At the LAK on r2SCAN geometries level, a Ga atom (bonded to 4 O; 3.17 Å from the defect) at an O vacancy (charge 0; the missing O was bonded to 2 Ga and 1 Zn; nearest metals Zn at 1.3 Å, Ga at 1.6 Å, Ga at 2.8 Å, Ga at 3.2 Å and Ga at 3.5 Å) in amorphous ternary oxide containing gallium and zinc in a mole ratio of 2 to 1 (remark: such values missed their lab check; a learned potential made the glass; includes a lasting rearrangement of the glass) shows a nuclear quadrupole coupling constant C_Q of ⁷¹Ga of 19.9 MHz. According to LAK on r2SCAN geometries, a Ga atom (bonded to 4 O; 2.75 Å from the defect) at an O vacancy holding one H (charge +1; as H on metal; the missing O was bonded to 1 In, 1 Ga and 1 Zn; nearest metals Ga at 2.1 Å, Zn at 2.1 Å, In at 2.7 Å, Ga at 2.7 Å and Zn at 3.1 Å) in amorphous indium gallium zinc oxide with an atomic ratio of In:Ga:Zn = 1:4:1 (remark: such values missed their lab check; a learned potential made the glass; the sign means little, as η is near 1) has a nuclear quadrupole coupling constant C_Q of ⁷¹Ga of 10.2 MHz.